Experiment gives GaLiO2 (Pna21) a band gap of 5.2 eV. DFT-HSE06 predicts that GaLiO$_{2}$ (P2$_{1}$2$_{1}$2$_{1}$, #19) has a theoretical bandgap energy of 5.06 eV. DFT-r2SCAN gives HgNbO2 (P-6m2) (remark: the magnetic order is undecided) a maximum atomic magnetic moment μ$_{max}$ of 0.09 μB, a magnetisation μ$_{0M}$ of 0.05 T, a Fermi-level spin polarization magnitude of 54 % and an E(lowest non-FM order) − E(FM) of 2 meV per magnetic atom.